First-principles data

Q: What does LAK + Landauer transport give for Al substituting for Sc at the asymmetric 35.4° grain boundary (1 -4 1)/(-11 -4 5) (Σ27) in L12 Al3Sc (most stable configuration found, antisite areal density 1.88 nm⁻²) (remark: the same calculation in r2SCAN missed its lab check on pure metals' clean boundaries)?
A: The resistance-area product is 1.72 fΩ m², the average probability that an electron coming from the (1 -4 1) grain is reflected is 50.1 %, the average probability that an electron coming from the (-11 -4 5) grain is reflected is 48.9 % and the Landauer conductance per unit area is 0.2878 ×10¹⁵ S/m².